Simulation summary

* rhombohedral Ni<sub>4</sub>MgS<sub>6</sub> (space group R-3, rhombohedral), -1.5% strain along the [0001] axis, no transverse cell relaxation: r²SCAN N(E) within ~0.4 eV of E<sub>F</sub> 0.571 states/eV per atom, total energy per atom referenced to zero strain 2.114 meV/atom, uniaxial stress (tension positive) -2.813 GPa
* hexagonal TiSnO<sub>2</sub> (space group P-6, hexagonal): PBE+U N(E) within ~0.4 eV of E<sub>F</sub> 0.450 states/eV per atom
* orthorhombic PdSi<sub>4</sub> (space group Ccce, orthorhombic): r²SCAN N(E) within ~0.4 eV of E<sub>F</sub> 0.223 states/eV per atom, ω<sub>max</sub>(Γ) of the simulation cell 392.8 1/cm
* hexagonal Sn<sub>2</sub>SSe<sub>3</sub> (space group P-6m2, hexagonal): optB88-vdW N(E) within ~0.4 eV of E<sub>F</sub> 0.418 states/eV per atom
* monoclinic Hf<sub>3</sub>CN<sub>2</sub> (space group C2/m, monoclinic), C2/m-ordered, unlike-pair fraction 39%: AM05 N(E) within ~0.4 eV of E<sub>F</sub> 0.245 states/eV per atom
* pyrite-type ruthenia, P = 3 GPa: GGA-PBE N(E) within ~0.4 eV of E<sub>F</sub> 0.488 states/eV per atom
* tetragonal NiCoW<sub>8</sub>Si<sub>2</sub> (space group P422, tetragonal), biaxially strained by -1.5% in the (001) plane: GGA-PBEsol N(E) within ~0.4 eV of E<sub>F</sub> 0.557 states/eV per atom, total energy per atom referenced to zero strain 12.38 meV/atom, average in-plane normal stress (+ tensile, − compressive) -9.331 GPa
* Ru2Cu5Al5 (space group R3), +2% biaxial strain in the (0001) plane: GGA-PBE N(E) within ~0.4 eV of E<sub>F</sub> 0.449 states/eV per atom, total energy per atom referenced to zero strain 7.072 meV/atom, average in-plane normal stress (+ tensile, − compressive) 4.042 GPa